compound  symmetry  case  method  remark  result
vanadium(IV) oxide(R)  -  -  DFT-PBEsol  -  DOS within ~0.2 eV of E_F 0.498 states/eV per atom; spin polarization near the Fermi level 86.77 %; largest local spin magnetic moment μ_spin 1.001 μ_B
TiW2ZrC4(010) surface  C2/m  thickness t = 4.7 Å  DFT-PBE  -  DOS within ~0.2 eV of E_F 0.507 states/eV per atom
IrMn3  -  (0001)-cut slab, thickness of about 8 Å, with substitution of the outermost Mn by Mg  PW91  -  DOS within ~0.2 eV of E_F 0.982 states/eV per atom
zirconium(IV) telluride (ZrTe2)  P-3m1  -  DFT (LDA)  -  DOS within ~0.2 eV of E_F 0.341 states/eV per atom; average Fermi velocity 5.348 10⁵ m/s
NiCoRu  P2_1/m  -  DFT-PBEsol  -  DOS within ~0.2 eV of E_F 1.443 states/eV per atom; spin polarization near the Fermi level -16.43 %; largest local spin magnetic moment μ_spin 1.054 μ_B
W3Ge2Si4  C2/m  (100) surface, 17.8 Å film  DFT (LDA)  -  DOS within ~0.2 eV of E_F 0.316 states/eV per atom
FeV  -  (110)-cut slab, thickness: approx. 10 Å  DFT-PBEsol  doubtful  DOS within ~0.2 eV of E_F 1.167 states/eV per atom; spin polarization near the Fermi level 26.03 %; largest local spin magnetic moment μ_spin 1.104 μ_B
AuPt  -  (110)-cut slab, ~12 Å thick ({100} of the parent cubic lattice), outermost Au replaced by Ag  DFT-PBE  doubtful  DOS within ~0.2 eV of E_F 0.774 states/eV per atom
Ti4CN  I-4m2  (100) surface, 8.3 Å film  DFT (LDA)  -  DOS within ~0.2 eV of E_F 0.562 states/eV per atom
Ag3Li(100) surface  I4/mmm  thickness t = 4.0 Å  PBEsol+SOC  doubtful: the k-mesh, or the interpolation on it, may be too coarse  DOS within ~0.2 eV of E_F 0.197 states/eV per atom
WC-type vanadium(III) nitride(11-20) surface  -  thickness t = 5.5 Å  DFT-PBE  -  DOS within ~0.2 eV of E_F 0.810 states/eV per atom
copper monoxide (CuO)  P4_2/mmc  (101)-oriented surface, thickness t = 5.1 Å  RPBE  -  DOS within ~0.2 eV of E_F 0.687 states/eV per atom